Computed values

r²SCAN run on spinel ZnGa2O4 in Fd-3m, +3% uniaxial strain along [110], other dimensions held finished: min. optical phonon freq. at Γ (imag. as negative) = 128.1 1/cm
r²SCAN run on Au5Cu in P4/mmm, no. 123 finished: min. optical phonon freq. at Γ (imag. as negative) = 34.20 1/cm
GGA-PBEsol run on ZrNbMo in P3m1, no. 156 finished: min. optical phonon freq. at Γ (imag. as negative) = 142.6 1/cm, basal-plane resistivity due to electron-phonon scattering at 300 K = 26.64 μΩ-cm, phonon-limited resistivity along the c axis at 300 K = 21.80 μΩ-cm, λ = 0.980, electron mean free path λ (300 K) = 3.206 nm
r²SCAN run on ZrNb3C3 in R3m, at 1.5 GPa finished: min. optical phonon freq. at Γ (imag. as negative) = 63.18 1/cm